Computed values

When Pb3Mn5S8 (No. 156) is calculated with r2SCAN (remark: not the ground state), the formation energy is -0.81 eV per atom.

When TaCu5Al4 (P4/mmm) is calculated with RPA@r2SCAN, the formation energy is -0.13 eV per atom.

We ran r2SCAN+rVV10 on SnIn4Se7 (P-3m1) and found that its formation energy is -0.62 eV per atom.

When In2GaBN4 (No. 160) is calculated with PET-OMAD-S (machine-learned potential), the formation energy is -0.05 eV per atom.